DFT results

Q: What does rev-vdW-DF2 give for the band of the O-H stretch of weakly hydrogen-bonded OH bonded to three La (the higher in wavenumber of 2 such; 2 modes per cell) at the reacting site before the step O-H* + HfCl4 → O-HfCl3* + HCl on hydroxyl-covered (0001) facet of hexagonal-phase La2O3 (10.0 OH/nm²) (A_cell = 1.2 nm²) (remark: such values missed their lab check in r2SCAN+rVV10; one of several forms of this termination)?
A: The harmonic wavenumber (intensity-weighted mean) is 3654 cm-1.

Task: estimate the DFT (PBEsol) result for the band of the C-C stretch of CH3 bonded to C (mixed with the rock of CH3 bonded to C; the higher in wavenumber of 2 such; 2 modes per cell) at the reacting site after the step AsH2C(CH3)3(g) → AsHC(CH3)3* + H* (at two bonded surface atoms (bare Al and bare As)) on clean AlAs(110) (1.4 nm² cell) (remark: the product may have lower forms).
Answer: harmonic wavenumber (intensity-weighted mean) 1200 cm-1

Q: What does DFT (PBEsol) give for the band of the antisymmetric Ru-O stretch of O bonded to Pt and Ru (one mode per cell) at the reacting site after the step RuO4 → RuO3* + O* on bare (111)-oriented Pt (A_cell = 1.1 nm²) (remark: such values missed their lab check in r2SCAN+rVV10; the product may have lower forms)?
A: The harmonic wavenumber is 722 cm-1.

Task: estimate the DFT (PBEsol) result for the band of the bend of OH bonded to three Zn (the lower in wavenumber of 2 such; one mode per cell) at the reacting site before the step O-H* + HfCl4 → O-HfCl3* + HCl on hydroxylated wurtzite ZnO(0001), with 5.6 bridging OH per nm² (1.1 nm² cell) (remark: such values missed their lab check in r2SCAN+rVV10; the slab has an unscreened polarization field; less sure, as it couples to atoms that were held).
Answer: harmonic wavenumber 415 cm-1

Task: estimate the PBEsol at r²SCAN's lattice result for B on Be's site next to B on Be's site in wurtzite BeO (P63mc) (charge -1, C1 symmetry, local vibrational mode: the only one, shared by the defect's B and B) (remark: its lab check passed, but had no case like this).
Answer: harmonic wavenumber 1191 cm-1

Task: estimate the HSE06 at r²SCAN's lattice result for N on O's site next to Sc on Hf's site in HfO2 (Pca21) (charge +1, at a 3-fold site of O, C1 symmetry, local vibrational mode: the only one, mainly a stretch of O-N) (remark: its lab check passed, but had no case like this).
Answer: harmonic wavenumber 1027 cm-1

Task: estimate the rev-vdW-DF2 result for the band of the antisymmetric N-C stretch of CH3 bonded to N (mixed with the rock of CH3 bonded to C; 2 modes per cell) at the reacting site after the step O-H* + Mo(NtBu)2(NMe2)2 → O-Mo(NtBu)2(NMe2)* + HNMe2 on α-cristobalite SiO2(101) with 4.9 single silanols per nm² (1.6 nm² cell) (remark: such values missed their lab check in r2SCAN+rVV10; the product may have lower forms).
Answer: harmonic wavenumber (intensity-weighted mean) 1146 cm-1

Task: estimate the HSE06 at r²SCAN's lattice result for the scandium–nitrogen complex (Sc_Ga–N_i) in hexagonal GaN (charge +2, Cs symmetry, local vibrational mode: the 2nd highest of 3, in a phonon gap) (remark: its lab check passed, but had no case like this).
Answer: harmonic wavenumber 444 cm-1